DFT results

With r2SCAN, we obtain for the (001) surface of Zr2Mo2C3 (space group C2/m) an electron work function of 4.00 eV.